DFT results

diamond cubic Si (Fd-3m), interstitial Mo, charge +1, spin 1/2, about C3v symmetry, nucleus: Si with 4 Si at 2.34 to 2.39 Å and 1 Mo at 2.49 Å, 2.49 Å from the atom with the most spin | HSE06 hybrid DFT (remark: sensitive to the k-mesh; rough, as it's sensitive to the k-mesh; the isotropic part lacks core polarization) | isotropic ²⁹Si hyperfine parameter A_iso 46.4 MHz | anisotropic HF interaction constant b for ²⁹Si (defined by A∥ = a + 2b) -0.65 MHz
β-Si3N4 (P63/m), C on Si's site next to a vacancy of N, charge -2, spin 1/2, on the N site with 3 Si at a mean 1.74 Å, about C1 symmetry, nucleus: Si with 4 N at 1.73 to 1.76 Å, 2.9 Å from the atom with the most spin | HSE06 hybrid DFT (remark: the isotropic part lacks core polarization) | isotropic ²⁹Si hyperfine parameter A_iso -22.8 MHz | anisotropic HF interaction constant b for ²⁹Si (defined by A∥ = a + 2b) -2.27 MHz
4H-carborundum (P63mc, #186), Y_Si, 4H polytype, charge 0, spin 1/2, on the quasi-cubic site of Si, about Cs symmetry, nucleus: Si with 4 C at 1.87 to 1.89 Å, 4.46 Å from the atom with the most spin, mean of 2 alike | HSE06 hybrid DFT (remark: rough, as it's sensitive to the k-mesh; the isotropic part lacks core polarization) | isotropic ²⁹Si hyperfine parameter A_iso -2.17 MHz | anisotropic HF interaction constant b for ²⁹Si (defined by A∥ = a + 2b) -2.73 MHz
alpha-quartz SiO2 (P3221), interstitial Fe, charge +2, spin 2, about C1 symmetry, nucleus: Si with 4 O at 1.60 to 1.68 Å, 3.6 Å from the atom with the most spin | DD-PBE0 on HSE06 geometries (remark: the isotropic part lacks core polarization) | isotropic ²⁹Si hyperfine parameter A_iso -0.99 MHz | anisotropic HF interaction constant b for ²⁹Si (defined by A∥ = a + 2b) -0.36 MHz
Si2N2O (Cmc21), interstitial H, charge 0, spin 1/2, about Cs symmetry, nucleus: Si with 1 O at 1.62 Å and 3 N at 1.72 to 1.73 Å, 3.32 Å from the atom with the most spin, mean of 2 alike | DD-PBE0 on HSE06 geometries (remark: this charge is never the stable one; the isotropic part lacks core polarization) | isotropic ²⁹Si hyperfine parameter A_iso 0.89 MHz | anisotropic HF interaction constant b for ²⁹Si (defined by A∥ = a + 2b) -0.38 MHz